We ran an optimally tuned hybrid with spin-orbit coupling on NaGe₃P₃ (Pmc2₁) (on the r2SCAN structure) and found that its calculated least direct gap is 2.21 eV.
When PbCl2-type ThS₂ is calculated with HSE06, corrected for spin-orbit coupling, the calculated least direct gap is 1.67 eV.